We ran PET-OMat-S (machine-learned potential) on AlInN2 (#187) (fixed GaAlN2 cell) and found that its lowest optical-branch frequency at the BZ center (negative for an imaginary mode) is -383.1 1/cm.
When MnRb2Se2 (#72) (biaxially strained by +2.4% in the (100) plane) is calculated with DFT (PBE), the magnetic moment per atom is 1.00 μB per atom.
When InN2Sc (#166) is calculated with DFT (r2SCAN), the theoretical minimum direct band gap is 1.925 eV.
We ran DFT (PBE) on SnSi2C3 (P3m1) and found that its harmonic mean of the directional hole effective masses is 0.488 mₑ, its isotropic shear modulus μ (Hill approximation) is 131.7 GPa, its Young's modulus E in the Hill approximation is 315.5 GPa, its elastic stiffness constant C11 is 367.5 GPa and its elastic stiffness constant C12 is 83.13 GPa.
We ran DFT (PBE) on Al2Sn (#164) (fixed GaAl2 cell) and found that its electronic DOS in a window of about ±0.2 eV centered on the Fermi energy is 0.424 states/eV per atom.
We ran PBE+U on CoMn2Nb2O8 (#15) and found that its E_form is -2.47 eV atom⁻¹.
When NiRhCo2 (R-3m) is calculated with MACE-MPA-0 (machine-learned potential), the compression modulus is 204 GPa.
When YAP (AlO3Y) is calculated with optB88-vdW, the theoretical Eg is 5.69 eV.
When GeSb8Si3Sn2 (#6) is calculated with DFT (PBEsol), the E_form is 0.25 eV atom⁻¹.
When O8SiSn3 (#71) is calculated with DFT (PBEsol), the polycrystalline transverse sound velocity is 3.757 km s⁻¹ and the Debye temperature ΘD from the average sound velocity is 561.1 K.
We ran DFT (r2SCAN) on PbVGe2 (P3m1) and found that its electronic DOS in a window of about ±0.4 eV centered on the Fermi energy is 0.638 states/eV per atom, its spin polarization near EF is 35.60 % and its largest local magnetic moment (spin contribution) is 2.463 Bohr magnetons.
When ClLi4P (#166) (biaxially strained by -1.5% in the (0001) plane) is calculated with GW (G₀W₀@PBE), the theoretical minimum direct band gap is 1.892 eV.